[optB88-vdW] tetragonal ordered AuBr0.5I0.5 [P4_2cm]: volume = 31 Å³/atom
[GGA-PBEsol] monoclinic ordered YAgSe0.25S0.75Te [Pm]: volume = 25 Å³/atom
[r²SCAN] cubic RhPSe [P2_13]: volume = 16 Å³/atom
[r²SCAN] PbAlO3 [Pm-3m]: volume = 11 Å³/atom
[HSE] CsTaAsPO8 [Cm]: volume = 18 Å³/atom
[GGA-PBEsol] tetragonal titanium silicide Ti3Si2 [P4/mbm]: volume = 15 Å³/atom
[GGA-PBEsol] orthorhombic intermetallic TaMoRhCo [Fmmm]: volume = 14 Å³/atom
[HSE] monoclinic TlHfS2F [P2_1/m]: volume = 24 Å³/atom
[GGA-PBEsol] SrGeF6 [Fm-3m]: volume = 19 Å³/atom
[GGA-PBEsol] tetragonal intermetallic Rh5Ni4 [I4/mmm]: volume = 12 Å³/atom
[WC] tetragonal magnesium nickel silicide MgNiSi [P4/nmm]: volume = 15 Å³/atom
[SevenNet-0 (machine-learned potential)] orthorhombic gallium aluminum phosphide Ga2AlP3 [F222]: volume = 17 Å³/atom